Simulation summary

Within r2SCAN, a neutral Ge-on-Pd antisite in PdNiGe [P4/nmm] (24-atom cell) is found to have a largest shift of a host atom of 0.293 Å. A neutral Fe vacancy (V_{Fe}) in Fe2ScCP [Cmcm] (30-site supercell) was studied in r2SCAN, where its largest shift of a host atom equals 0.075 Å.